Computed values

| crystal | theory | remark | single-path rate of adatom descent at the step via the hopping mechanism at 25 °C [s⁻¹] | single-path rate of adatom descent at the step via the hopping mechanism at 100 °C [s⁻¹] | single-path rate of adatom descent at the step via the hopping mechanism at 250 °C [s⁻¹] | single-path rate of adatom descent at the step via the hopping mechanism at 400 °C [s⁻¹] |
|---|---|---|---|---|---|---|
| isolated Pt adatom at the B-type step (triangular microfacet) on Rh(111) | transition-state theory on RPBE with PBEsol's prefactor | the same calculation in r2SCAN+rVV10 missed its lab check on barriers | 34000 | 1.1e+06 | 6.3e+07 | 5.8e+08 |